Zn$_3$CdO$_4$ (space group P3m1, trigonal) was studied in DFT-LDA, where its lowest optical phonon frequency at Γ (imaginary shown as negative) equals 44.02 cm^-1.
Within DFT (PBEsol), ZnPbTe$_2$ (space group R-3m, rhombohedral) (at 3 GPa) is found to have a density of states N(E) averaged over approximately E$_F$ ± 0.2 eV of 0.231 states/eV per atom and a mean Fermi velocity ⟨v$_F$⟩ of 6.739 10⁵ m/s.
Al$_2$InAs$_2$Sb (space group Imm2, orthorhombic) was studied in PBE+D3(BJ), where its m$_e$* equals 0.07 m₀.
Ge2Al2O5 (space group P-3m1) was studied in r2SCAN+rVV10, where its heat of formation equals -1.87 eV/atom.